Calculated properties

Calculations on a neutral Sc_In center (site 1 of 2) in CrIn2S6Sc (space group No. 146) (supercell of 40 atoms) with r²SCAN yield an average outward displacement of the defect's nearest neighbors of -0.033 Å and a displacement d_max of the most displaced host atom of 0.052 Å.
Calculations on a neutral Fe_La center in FeLa2O6Pd (space group No. 148) (supercell of 30 atoms) with r²SCAN (remark: not the ground state) yield an average outward displacement of the defect's nearest neighbors of -0.090 Å and a displacement d_max of the most displaced host atom of 0.496 Å.
With r²SCAN, we obtain for a neutral V_Y center in NiSiY (space group No. 109) (supercell of 30 atoms) an average outward displacement of the defect's nearest neighbors of -0.008 Å and a displacement d_max of the most displaced host atom of 0.044 Å.
With r²SCAN, we obtain for a neutral V_Al center in Al3Ge2Mg3Zn (space group No. 157) (supercell of 27 atoms) an average outward displacement of the defect's nearest neighbors of -0.051 Å and a displacement d_max of the most displaced host atom of 0.267 Å.
With r²SCAN, we obtain for a neutral V_Cd center (site 5 of 8) in Cd4SSe2Te (space group No. 160) (supercell of 48 atoms) an average outward displacement of the defect's nearest neighbors of -0.166 Å and a displacement d_max of the most displaced host atom of 0.254 Å.
Calculations on a neutral V_Sb center (8-fold site) in KMg4Sb3 (space group No. 123) (supercell of 32 atoms) with r²SCAN yield an average outward displacement of the defect's nearest neighbors of -0.137 Å and a displacement d_max of the most displaced host atom of 0.157 Å.
Calculations on a neutral Si_Sb center in SbSc5Si2 (space group No. 69) (supercell of 32 atoms) with r²SCAN yield an average outward displacement of the defect's nearest neighbors of -0.078 Å and a displacement d_max of the most displaced host atom of 0.088 Å.
With r²SCAN, we obtain for a neutral Rh_La center in B4Co2La2Rh3 (space group No. 69) (supercell of 33 atoms) an average outward displacement of the defect's nearest neighbors of -0.025 Å and a displacement d_max of the most displaced host atom of 0.367 Å.
Calculations on a neutral Au-on-Ca antisite in CaAu2GaGe (space group P4/nmm) (30-atom cell) with r²SCAN yield an average outward displacement of the defect's nearest neighbors of 0.011 Å and a displacement d_max of the most displaced host atom of 0.106 Å.
Calculations on a neutral As_Se center (site 1 of 2) in AsAuSe2Y4 (space group No. 10) (supercell of 32 atoms) with r²SCAN yield an average outward displacement of the defect's nearest neighbors of -0.049 Å and a displacement d_max of the most displaced host atom of 0.054 Å.
Calculations on a neutral Sn_Cd center in Br6Cd2Sn (space group No. 12) (supercell of 36 atoms) with r2SCAN+D3(BJ) yield an average outward displacement of the defect's nearest neighbors of 0.177 Å and a displacement d_max of the most displaced host atom of 0.487 Å.
With r²SCAN, we obtain for a neutral V_Sc center in CMgRuSc2 (space group No. 123) (supercell of 30 atoms) an average outward displacement of the defect's nearest neighbors of -0.084 Å and a displacement d_max of the most displaced host atom of 0.591 Å.